gaseous Cu(acac)(CO), name: (acetylacetonato)(carbonyl)copper by G0W0@ωB97X-D3(BJ)//ωB97X-D3(BJ) (remark: not checked against measurements) -> ionisation energy of occupied level 25, counted from the highest, degenerate levels grouped 24.4 eV, ionisation energy of occupied level 26, counted from the highest, degenerate levels grouped 31.1 eV, ionisation energy of occupied level 27, counted from the highest, degenerate levels grouped 36.0 eV
gaseous Mo(PhEt)(CO)3, name: tricarbonyl(ethylbenzene)molybdenum by G0W0@ωB97X-D3(BJ)//ωB97X-D3(BJ) (remark: not checked against measurements) -> ionisation energy of occupied level 25, counted from the highest, degenerate levels grouped 25.5 eV, ionisation energy of occupied level 26, counted from the highest, degenerate levels grouped 27.4 eV, ionisation energy of occupied level 27, counted from the highest, degenerate levels grouped 33.3 eV
gaseous Ni(OH)(dmap), name: (1-dimethylamino-2-propoxo)(hydroxo)nickel by G0W0@ωB97X-D3(BJ)//ωB97X-D3(BJ) (remark: not checked against measurements) -> ionisation energy of occupied level 25, counted from the highest, degenerate levels grouped 13.7 eV, ionisation energy of occupied level 26, counted from the highest, degenerate levels grouped 13.7 eV, ionisation energy of occupied level 27, counted from the highest, degenerate levels grouped 14.0 eV, ionisation energy of occupied level 28, counted from the highest, degenerate levels grouped 14.4 eV, ionisation energy of occupied level 29, counted from the highest, degenerate levels grouped 14.6 eV, ionisation energy of occupied level 30, counted from the highest, degenerate levels grouped 14.7 eV
gaseous Fe(C4H6)(CO)2, name: (butadiene)dicarbonyliron by G0W0@ωB97X-D3(BJ)//ωB97X-D3(BJ) (remark: not checked against measurements; a ground state's spin is unsure) -> ionisation energy of occupied level 25, counted from the highest, degenerate levels grouped 23.0 eV, ionisation energy of occupied level 26, counted from the highest, degenerate levels grouped 25.7 eV, ionisation energy of occupied level 27, counted from the highest, degenerate levels grouped 34.8 eV